{"formula": "Ca2RhCu3", "sg": "R-3m", "case": "dilute Mn solute", "xc": "r²SCAN", "remark": "it replaces Cu", "solution enthalpy at the solid solubility limit [eV]": 0.30, "solute misfit volume [Å³ per solute atom]": 6.0, "impurity magnetic moment [μ_B]": 3.8}